Computed values

BiSbF<sub>6</sub> in Pmn2<sub>1</sub>
functional: DFT (r2SCAN)
density: 6.18 g/cm³
energy above competing phases: 26 meV/atom
cohesive energy: 3.78 eV/atom

tetragonal ZnAg2GeS4 in I-42m
functional: r2SCAN, averaged at 300 K, over all directions
mean hole mass: 1.03 mₑ

Rb<sub>2</sub>TeS<sub>2</sub> in Cmc2<sub>1</sub>
functional: r2SCAN+rVV10
density: 3.80 g/cm³
energy above competing phases: -36 meV/atom
cohesive energy: 3.06 eV/atom

AlSnPO<sub>6</sub> in P312
functional: HSEsol
calculated least direct gap: 4.71 eV
density: 5.61 g/cm³
energy above competing phases: 160 meV/atom

cubic boron antimonide
functional: hybrid DFT (HSE06)
calculated least direct gap: 3.58 eV
density: 6.17 g/cm³
energy above competing phases: 300 meV/atom

In<sub>4</sub>S<sub>3</sub> in Cmc2<sub>1</sub>, temperature: 600, bands: hse06, carriers: holes, doping: 19
functional: AMSET without the carriers' screening of phonons (r2SCAN's bands fitted to HSE06's, with spin-orbit coupling)
mobility of holes at 600 K by AMSET: 17 cm²/(V s)
mobility of holes at 600 K by AMSET along the second-best axis: 10 cm²/(V s)
share of polar phonons in the pure crystal's scattering of holes at 600 K: 94 %
rate at which polar phonons scatter holes in the pure crystal at 600 K: 173.5 per ps
mobility with 10¹⁹ holes per cm³ at 600 K by AMSET: 16 cm²/(V s)
conductivity with 10¹⁹ holes per cm³ at 600 K by AMSET: 25 S/cm

GaAlP<sub>2</sub> in Pna2<sub>1</sub>
functional: G0W0@r2SCAN, before the exciton
calculated band gap by G0W0, before the exciton: 2.63 eV

huntite CaMg<sub>3</sub>(CO<sub>3</sub>)<sub>4</sub>
functional: DD-r2SCANH
calculated band gap: 9.66 eV

LiBe<sub>2</sub>GaTe<sub>4</sub> in I-42m
functional: DFT (r2SCAN)
density: 4.87 g/cm³
energy above competing phases: 34 meV/atom
cohesive energy: 3.21 eV/atom

Co<sub>2</sub>NiPt in P4<sub>2</sub>/mmc
functional: DFT (r2SCAN)
shear modulus: 108 GPa
Young's modulus: 278 GPa

LiYSi in P63/mmc, (0001) surface
functional: DFT-PBEsol
surface energy: 1.28 J/m²

Li<sub>3</sub>UO<sub>3</sub>N in P6<sub>3</sub>/mmc
functional: DFT (r2SCAN)
energy of formation: -2.24 eV per atom

ScSbO<sub>4</sub> in Cmmm
functional: DFT (r2SCAN)
net moment: 0.00 μB per atom

PbPt<sub>6</sub>O<sub>8</sub> in Pm-3
functional: DFT (r2SCAN)
resistivity at 300 K: 15.7 μΩ cm

TiMn3As4 in P63/mmc
functional: DFT (r2SCAN)
remark: the magnetic order is undecided
largest atomic moment: 3.62 μB
magnetisation: 0.92 T
size of the spin polarisation at Fermi level: 3 %
lead of parallel spins over the best other order: 3 meV per magnetic atom

Pd<sub>2</sub>Ga in Pnma
functional: DFT (r2SCAN)
width of the hyperbolic range of photon energy: 0.00 eV
chroma C*: 7
lightness L*: 82
redness a*: 1
yellowness b*: 7
least plasma energy over polarisations: 3.53 eV

BaPb<sub>2</sub>Si<sub>3</sub>O<sub>9</sub> in C2/c
functional: hybrid DFT (HSE06)
calculated band gap: 5.05 eV

LuCu<sub>3</sub>O<sub>3</sub> in Im-3
functional: a search for other structures (r2SCANh, from learned potentials' guesses)
height above the crystal of the lowest other structure that a search finds: -38 meV per atom

Sc<sub>3</sub>GaN(210) surface in Pm-3m
functional: DFT (r2SCAN)
work function: 3.30 eV

BaMgPt2O6 in C2/m, temperature: 300
functional: hybrid DFT (HSE06)
lattice thermal conductivity along c at 300 K by the Boltzmann equation in HSE06: 5.23 W/(m K)

Cs2VSbO6 in Pnma
functional: DFT (r2SCAN)
net moment: 0.00 μB per atom

NaScS<sub>2</sub> in R-3m
functional: G0W0@r2SCAN
calculated least direct gap by G0W0 with spin-orbit coupling: 4.35 eV
calculated excess of the least direct gap over the band gap by G0W0 with spin-orbit coupling: 0.95 eV

InGaP<sub>2</sub> in Pmc2<sub>1</sub>
functional: r2SCAN+rVV10
bulk modulus: 79 GPa

Na<sub>4</sub>Ca<sub>4</sub>Mn<sub>8</sub>Sn<sub>3</sub>Sb<sub>5</sub> in P4mm
functional: DFT (r2SCAN)
bulk modulus: 39 GPa